{"formula": "decomposition of adsorbed CHCO to adsorbed CH and adsorbed CO on the Ir(111) surface", "xc": "r2SCAN+rVV10//rev-vdW-DF2", "remark": "the same calculation in rev-vdW-DF2 missed its lab check", "energy barrier for the surface reaction from the adsorbed initial state [eV]": 0.37}
{"formula": "amorphous In-Zn oxide (In:Zn = 1:1)", "case": "O atom (bonded to 1 In and 2 Zn; to 1 In and 3 Zn without the defect; 2.77 Å from the defect) at an O vacancy (charge +2; the missing O was bonded to 3 In and 1 Zn; nearest metals Zn at 2.1 Å, In at 2.4 Å, In at 2.6 Å, In at 2.7 Å and Zn at 2.8 Å)", "xc": "DFT-r2SCAN", "remark": "not checked against measurements; a learned potential made the glass; without the cell's charged background, about 0.2 eV higher per unit of positive charge; with the core hole its sign may differ", "initial-state O 1s core-level binding energy shift relative to the O average in the defect-free film [eV]": 0.32, "initial-state oxygen 1s core-electron binding energy minus that of the same atom without the defect [eV]": 0.08}
{"formula": "aqueous cleavage of the Si-N bond of SiF3-N(SiH3)2 (a cluster model of silicon nitride) by HO2⁻ (keeping its O-O bond)", "case": "associative attack at 1 molar etchant, with 3 more water molecules included explicitly", "xc": "ωB97M-V/SMD//B3LYP-D4", "remark": "this method missed its lab check; the change with temperature is unreliable; ωB97M-V's Si-N barriers are far below those from measured etch rates", "maximum Gibbs energy rise from the reactants or any on- or off-path minimum to a later transition state at 80 °C [kJ mol⁻¹]": 81.1, "log10 of the pseudo-first-order Eyring rate constant per bond in s⁻¹ at 80 °C and 1 mol/L etchant": 0.9}
{"formula": "ZnInGaO₄", "sg": "R3m", "case": "Rh substituting for Ga", "xc": "DFT-HSE06", "zero-phonon energy for electron capture at a centre of charge +1 [eV]": 1.99, "Franck–Condon shift for electron capture at charge +1 [eV]": 0.76, "average vibrational quantum for electron capture by a centre of charge +1 [meV]": 75, "lower limit of the Huang-Rhys parameter for electron capture at q = +1": 10.0, "classical nonradiative multiphonon (NMP) barrier for electron capture in charge state +1 [eV]": 0.50, "PL band maximum ħω_max for radiative capture of a CBM electron in charge state +1 [eV]": 1.23}
{"formula": "NCO⁺ + Hf(NCO)₃ + 2e⁻ fragmentation channel of gas-phase Hf(NCO)₄ under electron impact", "xc": "PBE0-D3(BJ)//ωB97X-D3(BJ)", "remark": "not checked against measurements", "minimum energy thermochemically required for the reaction at 0 K [eV]": 17.22}
{"formula": "non-crystalline Al₂O₃ with 7.2 surface OH groups per square nanometer", "case": "reaction O-[C3H9Si]* + Ru(EtCp)2 → O-Ru(EtCp)* + [C3H9Si]EtCp (Ru(EtCp)2 = bis(ethylcyclopentadienyl)ruthenium) at a full inhibitor layer of (dimethylamino)trimethylsilane (bound by SiMe3(NMe2) + H* → SiC3H9* + C2H7N; 2.7 per nm²), less one molecule per cell,, supercell area 1.11 nm², p_gas = 10 Pa", "xc": "transition-state theory on r2SCAN+rVV10", "remark": "not checked against measurements; one patch of a glass that a learned potential made; the slab has a lower form; with estimated vibrations", "log10 of the net turnover frequency in s⁻¹ at 150 °C, neglecting competing reactions": -38.9, "log10 of the net turnover frequency in s⁻¹ at 250 °C, neglecting competing reactions": -30.8, "log10 of the net turnover frequency in s⁻¹ at 350 °C, neglecting competing reactions": -25.5}
{"formula": "dissociation of Mo(acac)2* into Mo(CH₃C(O)CHC(CH₂)O)(acac)* and H* on the Mo(321) surface", "case": "acac: acetylacetonate", "xc": "harmonic transition-state theory on RPBE//rev-vdW-DF2", "log10 k_fwd (s⁻¹) at 200 °C": 13.0, "log10 k_fwd (s⁻¹) at 300 °C": 13.1, "log10 k_fwd (s⁻¹) at 400 °C": 13.1, "log10(k_rev/s⁻¹) at 300 °C, per site at unit coverages": 5.3}
{"formula": "amorphous In-Ga mixed oxide with a molar In-to-Ga ratio of 1:1", "case": "Ga atom (bonded to 4 O; 3.60 Å from the defect) at an O vacancy holding two H (charge +2; as one H on metal and a hydroxyl; the missing O was bonded to 2 In and 1 Ga; nearest metals Ga at 1.9 Å, In at 2.3 Å, In at 2.3 Å, Ga at 3.6 Å and In at 3.7 Å)", "xc": "HSE06 on r2SCAN geometries", "remark": "such values missed their lab check; a learned potential made the glass", "nuclear quadrupole coupling constant C_Q of ⁷¹Ga [MHz]": 7.3}
{"formula": "gas-phase reaction Hf(OEt)4 + H2S → Hf(OEt)3(SH) + EtOH", "xc": "ωB97M(2)//PBE0-D3(BJ)", "remark": "not checked against measurements", "ΔH_rxn at 298 K [kJ mol⁻¹]": 33.2}
{"formula": "the aqueous cleavage of the Si-O bond of Si(OSiH3)F2-OSiH3 (a cluster model of SiO2) by water (helped by NH3)", "case": "3 further explicit waters, etchant at 1 mol/L, an alternative to the lowest path found, associative path", "xc": "LC-ωPBE-D3(BJ)/SMD//B3LYP-D4", "remark": "this method missed its lab check", "Δ‡G at 25 °C (greatest increase from the reactants or any preceding local minimum) [kJ mol⁻¹]": 60.0}
{"formula": "a-InGaZnO (In:Ga:Zn = 2:1:2)", "case": "O atom (bonded to 3 In and 1 Zn; 3.96 Å from the defect) at an O vacancy (charge +2; the missing O was bonded to 1 Ga and 3 Zn; nearest metals Ga at 2.1 Å, Zn at 2.2 Å, Zn at 2.3 Å, Zn at 2.7 Å and Zn at 3.2 Å)", "xc": "LAK on r2SCAN geometries", "remark": "such values missed their lab check; a learned potential made the glass; includes a lasting rearrangement of the glass; the sign means little, as η is near 1", "¹⁷O quadrupolar coupling constant C_Q [MHz]": -1.84}
{"formula": "surface-hydroxylated m-HfO₂(1̄11) (2.3 OH_t and 2.3 OH_br per nm²)", "case": "C atom (bonded to 3 H and S) of intact adsorbed MeSH, surface coverage 0.76 nm⁻²", "xc": "r2SCAN on r2SCAN+rVV10 geometries", "ground-state Bader charge of C [e]": -0.10, "C Bader charge (core-hole state, incl. hole charge) [e]": -1.14, "extra electrons in the adsorbate's Bader volumes with the core hole relative to the ground state (overestimate of charge transfer)": 0.15}